DFT results

- LuOs2 (P63/mmc), (10-10) top surface, current in that plane and perpendicular to [-12-10], single crystal with fully diffuse surfaces: r2SCAN + a Boltzmann size-effect model (remark: not checked against measurements; its bulk resistivity comes from a calculation that missed its lab check; the mean free path is too short for Boltzmann transport to be reliable) square-wire resistivity at 295 K (5 nm wide) 54.7 μΩ cm, square-wire resistivity at 295 K (10 nm wide) 51.3 μΩ cm, square-wire resistivity at 295 K (20 nm wide) 49.6 μΩ cm
- organosilicate glass (SiCOH) with two methyl groups to three Si (modelled as Si27C18O45H54), reaction Si-CH3 + HBr → Si-Br + CH4 of one molecule with one Si-CH3 bond, at one 1.83 Å bond picked as typical, with the attacked Si bonded to 3 O and 1 C, and the leaving C to 3 H and 1 Si at angles of 109°, 110° and 113° to the bond: transition-state theory on r2SCAN+rVV10 (remark: not checked against measurements; the glass is a bond-switching model; other bonds change too; may be several orders of magnitude too high; no tunnelling or back reaction) log10 of the rate constant in s⁻¹ (once the molecule is beside the bond, 25 °C) -21.8, log10 of the rate per bond in s⁻¹ (in equilibrium with the gas at 1 bar, 25 °C) -22.6
- gaseous Mo(NtBu)(NMe2)⁻, triplet, anion of: (tert-butylimido)(dimethylamido)molybdenum: r2SCAN-D4//ωB97X-D3(BJ) (remark: the singlet is spin-contaminated, so the true gap is probably about twice this) electronic energy of the singlet relative to the triplet 0.07 eV
- graphite(0001), one impact of a neutral 48 eV Ar atom, incident along the normal, aimed at a point 0.1 Å from the highest C atom, on a line that passes 0.10 Å from C at the top and 1.36 Å from C at the top, slab at 0 K, depths below the host's highest atom, negative above it: r2SCAN molecular dynamics (remark: one trajectory, not a mean) kinetic energy of the slab (at 182.6 fs) 16.56 eV, kinetic energy of the slab (at 347.7 fs) 14.27 eV